Simulation summary

ScAuGe (P6$_{3}$mc), uniaxial [11-20] strain of +0.5%
functional: PBEsol
density of electronic states g(E) within roughly 0.2 eV on either side of the Fermi level: 0.309 states/eV per atom
strain energy: 0.183 meV atom⁻¹
uniaxial tensile stress (negative in compression): 0.637 GPa

Ta$_{3}$W (Pm-3n)
functional: TM
density of electronic states g(E) within roughly 0.2 eV on either side of the Fermi level: 1.137 states/eV per atom

In$_{4}$BSb$_{5}$ (Imm2), (001) plane strained biaxially by +1%
functional: LDA
density of electronic states g(E) within roughly 0.2 eV on either side of the Fermi level: 0.058 states/eV per atom

SrRhSi (P4/nmm)
functional: rev-vdW-DF2
density of electronic states g(E) within roughly 0.2 eV on either side of the Fermi level: 0.504 states/eV per atom

V2Al3 (C2/m), +2% uniaxial strain along [001]
functional: HSE06
density of electronic states g(E) within roughly 0.2 eV on either side of the Fermi level: 0.221 states/eV per atom
strain energy: 3.591 meV atom⁻¹
uniaxial tensile stress (negative in compression): 4.040 GPa

MgZrRuRh (F-43m)
functional: WC
density of electronic states g(E) within roughly 0.2 eV on either side of the Fermi level: 0.603 states/eV per atom
average band velocity magnitude at E$_{F}$: 5.037 10⁵ m/s

MgHfZnGa (Pmmm), under biaxial strain of +2.25% in the (010) plane, other dimensions fixed
functional: AM05
density of electronic states g(E) within roughly 0.2 eV on either side of the Fermi level: 0.347 states/eV per atom
average band velocity magnitude at E$_{F}$: 6.213 10⁵ m/s
strain energy: 11.40 meV atom⁻¹
mean in-plane stress (negative in compression): 4.525 GPa

LaSi (Pnma), using the ZrSi cell parameters
functional: HSE06
density of electronic states g(E) within roughly 0.2 eV on either side of the Fermi level: 0.545 states/eV per atom